Simulation summary

* Ag9 Al16 Cu9 In2 (Cm, #8), far configuration: TM density of states within about 0.4 eV of the Fermi energy 0.306 states/eV per atom
* As1 Ta1(10-10) (P63/mmc, #194), film thickness 14.4 Å: HLE17 density of states within about 0.2 eV of the Fermi energy 0.664 states/eV per atom
* Al4 Ir3 La2 Pd1 (P-4m2, #115), Au-on-Pd substitution, 1-in-4 replacement: DFT-HSE06 energy of substitution 1.0 eV
* tetragonal YNbO4 (I41/a, #88), Mn-on-Nb substitution, 1-in-10 replacement: DFT-r2SCAN energy of substitution 5.2 eV
* Bi2 In1 Y1(110) (P4/mmm, #123), film thickness 8.8 Å: PET-OMat-S (machine-learned potential) specific surface energy 0.4 J/m²
* Ag4CuZn5 (P4/mmm), (110) surface, 6.3 Å film: HISS density of states within about 0.2 eV of the Fermi energy 0.265 states/eV per atom
* Rb2TiBrCl5 (I4mm): r²SCANh calculated band gap Eg 3.0 eV
* Sc2Bi2Sb2Te9 (Cm): r²SCAN+D3(BJ) cell volume per atom 33 Å^3/atom
* Cl4 F2 Rb2 V1(110) (C2/m, #12), film thickness 16.8 Å: DFT-PBEsol electron affinity χ 5.1 eV
* Mn2CoAl3 (P4/mmm), neutral Mn-on-Al antisite (12-fold site), 24-atom cell, from the pure elements: vdW-DF2 (remark: doubtful: it includes the strain energy of another functional's geometry) E_form 1.1 eV
* Na5BrI4 (I4/mmm): PET-MAD-S 1.6 (machine-learned potential) lowest zone-center optical phonon frequency (negative if imaginary) 30.39 cm^-1
* Rh1 Ti2(001) (Cmcm, #63), film thickness 10.9 Å: r²SCAN+D3(BJ)-ATM density of states within about 0.2 eV of the Fermi energy 1.068 states/eV per atom